Calculated properties

We ran r2SCAN on B2 PbSe and found that its ΔEf is -0.42 eV per atom. In experiments on PbSe (Fm-3m), the formation enthalpy is -102.9 kJ/mol, or -0.5332 eV/atom (298 K).
We ran PBEsol on TcBa2Se4 [I4/mmm] and found that its ΔEf is -1.16 eV per atom.